Simulation summary

* V4 W3 (I4/mmm, tetragonal), neutral vanadium antisite on the tungsten site (8-fold site), 35-atom simulation cell: r2SCAN average outward displacement of the defect's nearest neighbors -0.012 angstrom, maximum host-atom displacement Δr$_{max}$ 0.022 angstrom
* Cu1 In1 Se3 Sr1 (P2$_1$/m, monoclinic), (010)-oriented surface, t$_{film}$ = 8.1 Å: PBEsol surface energy σ 0.46 J/m^2
* Cs1 Hg1 Li1 Se2 (I-4m2, tetragonal), cobalt substituting for lithium (CoLi), substitution level 1/5: MACE-MPA-0 (machine-learned potential) substitution energy E$_{sub}$ 2.93 eV
* Pb3O4 (P42/mbc), Sr substituting for Pb (6-fold site), 1 in 12: r²SCAN+rVV10 (remark: doubtful: the moment doesn't fit the electron count, so bands are partly filled on this k-mesh) M$_{tot}$ per cell 1.635 μ_B, maximum spin magnetic moment on a single atom 0.141 μ_B
* Cu3 V1 Zr2 (R-3m, rhombohedral): PBEsol B$_0$ 138 GPa
* Ca1 F4 H2 (Fddd, orthorhombic), (010)-oriented surface, t$_{film}$ = 12.6 Å: PBEsol surface energy σ 0.39 J/m^2
* Ti2CN (P3m1), Hf substituting for Ti (site 6 of 6), 1 in 24: r2SCAN average DOS within approximately ±0.4 eV of the Fermi level 0.304 states/eV per atom
* Ni3PdTi4 (Cm): RPA@r²SCAN (remark: doubtful: it includes the strain energy of another functional's geometry) E$_{mix}$ (ref. NiTi and PdTi, both P21/m) 39.05 meV atom⁻¹
* Pt5Ge2 (C2/c), (110) surface, 9.9 Å film: r2SCAN average DOS within approximately ±0.2 eV of the Fermi level 0.527 states/eV per atom
* Fe3Pd5 (P4/mmm), (110) surface, 5.7 Å film: r2SCAN average DOS within approximately ±0.2 eV of the Fermi level 0.660 states/eV per atom, maximum spin magnetic moment on a single atom 3.391 μ_B
* As1 Ca2 Mg1 P1 (Cmc2$_1$, orthorhombic): r2SCAN CBM effective mass 0.38 m_0
* La1 O3 Y1 (P3m1, trigonal), neutral missing lanthanum atom (VLa), 30-atom simulation cell: r2SCAN average outward displacement of the defect's nearest neighbors 0.312 angstrom, maximum host-atom displacement Δr$_{max}$ 0.644 angstrom